Computed values

compound & space group & case & functional & remark & result \\
\hline
tetragonal MoTa & I4/mmm & (110) slab, 4.8 Å thick layer & CHGNet 0.3.0 (machine-learned potential) & - & specific surface energy 2.40 J/m^2 \\
Li2TlBiCl6 & R-3 & neutral Cl vacancy, 30-atom cell & DD-RSH-CAM & - & calculated E$_{gap}$ (HOMO-LUMO) 3.062 eV; M$_{tot}$ per cell 1 Bohr magnetons; largest local spin magnetic moment μ$_{spin}$ 0.387 Bohr magnetons \\
LaCO & C2/m & - & HSE06+D3(BJ) & - & calculated smallest valence-to-conduction band gap at the same k-point 4.379 eV \\
tetragonal GaCo$_4$Mn$_3$ & I4/mmm & - & PBEsol & - & stiffness matrix element C13 182.6 GPa; stiffness matrix element C33 311.0 GPa; stiffness matrix element C44 157.4 GPa; largest local spin magnetic moment μ$_{spin}$ 2.851 Bohr magnetons; isotropic Poisson ratio (VRH) 0.287; polycrystalline longitudinal elastic wave velocity v$_l$ 6.567 km/s \\
Sr2NiPoO6 & C2/m & N substituting for O (5-fold site), 1 in 18 & r²SCAN+rVV10 & - & calculated E$_{gap}$ (HOMO-LUMO) 0.000 eV \\
WMo3Se4Te4 & Pmm2 & neutral Se vacancy (next to 2 Mo and 1 W), 24-atom cell & HSE06 & - & calculated largest energy gap near the Fermi level 0.654 eV; calculated E$_{gap}$ (HOMO-LUMO) 0.654 eV \\
rhombohedral Co$_4$Ti$_3$Mg & R-3m & - & PBEsol & - & D(E) averaged from about 0.4 eV below to about 0.4 eV above E$_F$ 0.759 states/eV per atom; spin polarisation in the vicinity of the Fermi level 20.82 %; largest local spin magnetic moment μ$_{spin}$ 0.620 Bohr magnetons \\
tetragonal Ni$_2$PdPt$_2$Fe$_5$ & P4/mmm & (110) slab, 5.6 Å thick layer & r2SCAN & doubtful: it includes the strain energy of another functional's geometry & specific surface energy 2.19 J/m^2 \\
monoclinic Bi$_2$Te$_2$S & C2/m & - & r²SCAN+D3(BJ) & - & compression modulus 31 GPa \\
stannite CuZn2InS4 & I-42m & (100) surface, 8.1 Å film & PBEsol & - & ionization energy 5.03 eV \\
rhombohedral NbAlC$_2$ & R-3m & (11-20) slab, 6.2 Å thick layer & HSE06 & - & calculated energy gap 0.34 eV \\
trigonal SnGe$_{14}$C & P3m1 & neutral C interstitial, 48-atom supercell, referenced to the pure elements & BEEF-vdW & doubtful: it includes the strain energy of another functional's geometry & formation energy 0.16 eV \\
tetragonal CdCuAgSiS$_4$ & I-4 & Tl dopant on a Cd site, 1 of 4 replaced & WC & doubtful: it includes the strain energy of another functional's geometry & substitution energy 1.13 eV \\
monoclinic Au$_5$Ba$_4$Ge$_3$ & Cm & - & r2SCAN & - & D(E) averaged from about 0.4 eV below to about 0.4 eV above E$_F$ 0.349 states/eV per atom \\
CdSeO4 & Pmn21 & (100) surface, 9.9 Å film & PBEsol & - & conduction band minimum below the vacuum level 5.81 eV \\
tetragonal SnGe$_{11}$ & P-4m2 & Al dopant on a Ge site (site 1 of 6), 1 of 44 replaced & SevenNet-0 (machine-learned potential) & - & substitution energy -0.01 eV \\